KTaOBr4 [C2] by r²SCAN -> r2SCAN E_g w/o SOC 2.52 eV
KTl2InF6 [I4/m] by r²SCAN -> r2SCAN E_g w/o SOC 4.43 eV
Ag5Br4F [R3m] by r²SCAN -> r2SCAN E_g w/o SOC 0.48 eV
BaLuSi4N7 [P6_3mc] by r²SCAN -> r2SCAN E_g w/o SOC 3.57 eV